When Zn3Hg2Se3Te2 (space group Cm, monoclinic) is calculated with PET-OMAD-S (machine-learned potential), the lowest q = 0 optical phonon frequency ν_opt (minus sign if imaginary) is 21.71 cm⁻¹.